Computed values

According to LAK on r2SCAN geometries, a Zn atom (bonded to 5 O; 2.59 Å from the defect) at interstitial H (charge +1; as a hydroxyl; nearest metals Zn at 2.5 Å, In at 2.6 Å, Zn at 2.6 Å, Zn at 2.6 Å and Zn at 2.6 Å) in amorphous In-Zn mixed oxide with a molar In-to-Zn ratio of 1:3 (remark: such values missed their lab check; a learned potential made the glass) has a ⁶⁷Zn quadrupolar coupling constant C_Q of 12.5 MHz.